{"compound": "hexagonal LuAgSi", "space_group": "P-62m, No. 189", "method": "rev-vdW-DF2", "density of electronic states g(E) within roughly 0.2 eV on either side of the Fermi level [states/eV per atom]": 0.147}
{"compound": "rhombohedral NiCo4Ge2", "space_group": "R-3m, No. 166", "system": "-0.75% (0001) biaxial strain", "method": "SevenNet-l3i5 (machine-learned potential)", "mean atomic volume [Å3/atom]": 12.3}
{"compound": "HfIr3", "space_group": "Pm-3m", "system": "at 2 GPa", "method": "DFT-r2SCAN", "lattice constant a [angstrom]": 3.933, "volumetric mass density [g/cm^3]": 20.61, "average distance from each atom to its closest neighbor [angstrom]": 2.781, "average nearest-neighbor distance at the 12-coordinate Hf site [angstrom]": 2.781, "expt.": "HfIr3 (L1_2, Pm-3m) at ambient pressure: a = 3.935 Å"}
{"compound": "trigonal SnTiPtSe6", "space_group": "P-31c, No. 163", "method": "r2SCAN+D3(BJ)", "mean atomic volume [Å3/atom]": 23.9}
{"compound": "WC-type NbN", "space_group": "P-6m2", "system": "at 1.5 GPa", "method": "DFT-HSE06", "remark": "doubtful: it includes the strain energy of another functional's geometry", "ΔH relative to P63/mmc [meV per atom]": -275.9}
{"compound": "MoReGaC", "space_group": "P-3m1", "system": "on the lattice of MoMnGaC", "method": "DFT-PBEsol", "density of electronic states g(E) within roughly 0.2 eV on either side of the Fermi level [states/eV per atom]": 0.704}
{"compound": "orthorhombic Sc2CuAgTe4", "space_group": "Ima2, No. 46", "method": "DFT-r2SCAN", "theoretical energy gap [eV]": 0.68}
{"compound": "monoclinic Cs2YbBrCl3", "space_group": "C2/m, No. 12", "method": "DD-RSH-CAM", "remark": "4f levels left out", "theoretical energy gap [eV]": 8.04}
{"compound": "tetragonal MnCoZn2", "space_group": "I4/mmm, No. 139", "system": "external pressure of 3 GPa", "method": "SevenNet-l3i5 (machine-learned potential)", "remark": "doubtful: it relaxed to a cell whose proportions differ from the given one's by over 8%", "mean atomic volume [Å3/atom]": 12.6}
{"compound": "tetragonal SrPd2CdAl", "space_group": "I-4m2, No. 119", "method": "rSCAN", "ΔHf [eV/atom]": -0.56}
{"compound": "Y2AgCd", "space_group": "P4/mmm", "system": "+1.2% biaxial strain in the (001) plane", "method": "DFT-r2SCAN", "density of electronic states g(E) within roughly 0.2 eV on either side of the Fermi level [states/eV per atom]": 0.686, "average Fermi velocity [10⁵ m/s]": 4.111, "mean in-plane stress σ∥ (positive = tensile) [GPa]": 1.233}
{"compound": "tetragonal CO2", "space_group": "P42/mnm, No. 136", "method": "rVV10", "relative total energy (Pa-3 phase taken as zero) [meV per atom]": 7.15}